{"formula": "Co3Fe4Sc", "sg": "No. 123", "case": "(110) facet", "xc": "r2SCAN", "specific surface energy [J/m2]": 2.11}
{"formula": "Ti3TaO3N", "sg": "P-62m", "case": "(11-20) surface", "xc": "r2SCAN", "specific surface energy [J/m2]": 1.78}
{"formula": "Ag2SiS3", "sg": "No. 14", "case": "(100) facet", "xc": "r2SCAN", "remark": "perhaps lowered by a distortion", "specific surface energy [J/m2]": 0.30}
{"formula": "lanthanum niobate", "sg": "No. 60", "case": "(111) facet", "xc": "r2SCAN+rVV10", "specific surface energy [J/m2]": 0.88}
{"formula": "Ba4Mn4CrO32S7", "sg": "No. 143", "case": "(02-21) facet", "xc": "r2SCAN+U", "specific surface energy [J/m2]": 0.50}
{"formula": "NiN4O6", "sg": "No. 7", "case": "(010) facet", "xc": "r2SCAN+U+rVV10", "specific surface energy [J/m2]": 0.85}
{"formula": "MgAs2O6", "sg": "P-31m", "case": "(10-11) surface", "xc": "PBEsol", "specific surface energy [J/m2]": 0.97}
{"formula": "ThGeSe3", "sg": "No. 11", "case": "(101) facet", "xc": "r2SCAN+D4", "specific surface energy [J/m2]": 0.26}
{"formula": "ordered Ge0.5Si0.5", "sg": "No. 4", "case": "(100) facet", "xc": "r2SCAN", "specific surface energy [J/m2]": 1.27}
{"formula": "GdGa23B8N32", "sg": "P1", "case": "(10-2) surface", "xc": "r2SCAN", "remark": "may be polar", "specific surface energy [J/m2]": 1.96}
{"formula": "PrCaSrSbO6", "sg": "No. 2", "case": "(-112) facet", "xc": "r2SCAN", "specific surface energy [J/m2]": 1.10}
{"formula": "Hf3GaC2", "sg": "P63/mmc", "case": "(10-10) surface", "xc": "r2SCAN", "specific surface energy [J/m2]": 2.08}